First-principles data

| Crystal | Case | Method | Remark | Result |
|---|---|---|---|---|
| Ru(0001) surface reaction cyclo[CH2CH2CH2CHCH2CH2CHCH]* → 1,5-cyclooctadiene* + H* | cod: 1,5-cyclooctadiene | harmonic transition-state theory on r²SCAN+rVV10//rev-vdW-DF2 | the same calculation in rev-vdW-DF2 missed its lab check on barriers | log10 k_f(200 °C) in s⁻¹ 8.7; log10 k_f(300 °C) in s⁻¹ 9.5; log10 k_f(400 °C) in s⁻¹ 10.1; log10 of the reverse reaction rate per site in s⁻¹ at unit coverages and 300 °C 4.9 |
| the reaction MoO2F2* + B* → MoO2F* + BF* on Mo(110) precovered with 23.2 B per nm² | 1.12 nm² cell | harmonic transition-state theory on optB88-vdW//rev-vdW-DF2 | the same calculation in rev-vdW-DF2 missed its lab check on clean surfaces' barriers; may be too fast, as any rise to the separated fragments isn't counted | base-10 logarithm of the per-site forward rate constant in s⁻¹ at 200 °C and unit coverages 7.3; base-10 logarithm of the per-site forward rate constant in s⁻¹ at 300 °C and unit coverages 8.2; base-10 logarithm of the per-site forward rate constant in s⁻¹ at 400 °C and unit coverages 8.8 |